At the r2SCAN meta-GGA level, an O atom (bonded to 2 Ga and 2 Zn; to 2 Ga and 1 Zn without the defect; 2.77 Å from the defect) at interstitial H (charge -1; as a hydroxyl; nearest metals Ga at 2.4 Å, Zn at 2.4 Å, Ga at 2.7 Å, Ga at 2.8 Å and Ga at 2.8 Å) in amorphous Ga-Zn oxide (Ga:Zn = 1:1) (remark: such values missed their lab check; a learned potential made the glass; metals trap two of the electrons, and in HSE06 such forms are almost never as stable as charge +1; includes a lasting rearrangement of the glass) shows a nuclear quadrupole coupling constant C_Q of ¹⁷O of 2.74 MHz and an electric field gradient asymmetry parameter of 0.85.

According to optB88-vdW//rev-vdW-DF2, breakdown of CHC(O)CCHCHC already adsorbed on rhodium (211) into CCHCHCCO* and CH* (remark: the same calculation in rev-vdW-DF2 missed its lab check) has an activation energy (E<sub>a</sub>) relative to the adsorbed reactant state of 0.94 eV.